Simulation summary

DFT (PBEsol) predicts that the (010) surface of Ge2BiSbTe5 (Cm) (6.1 Å film) has a calculated E_g (direct) of 0.670 eV.

hybrid DFT (HSE06) predicts that the rock-salt lead monoselenide (001) surface (Fm-3m, cubic) (12.4 Å film) has a calculated E_g (direct) of 1.544 eV. Experiment gives bulk PbSe (rocksalt, Fm-3m) a smallest direct gap of 0.29 eV (300 K, direct).